Calculated properties

compound	system	functional	remark	effective coordination number of O	mean bond length of O [Å]
Pca2₁ Hf0.5Zr0.5O2 with 6.25% Y on cation sites, compensated by vacancies on 1.56% of O sites	(001) film at +2% biaxial strain, one quasi-random Hf15Zr15Y2O63 cell	r2SCAN+rVV10	-	3.3	2.152
monoclinic Hf0.5Zr0.5O2 (P21/c) alloyed with Ge at 6.25% of the metal sites	clamped to the polar phase's (111) plane at +1% biaxial strain, in its own lowest orientation, one quasi-random Hf15Zr15Ge2O64 cell	r2SCAN+rVV10	the monoclinic phase is strongly distorted	3.0	2.100
Pca2₁ Hf0.5Zr0.5O2 with 6.25% Ca on cation sites, compensated by vacancies on 3.12% of O sites	(111) film at -2% biaxial strain, one quasi-random Hf15Zr15Ca2O62 cell	r2SCAN+rVV10	-	3.4	2.122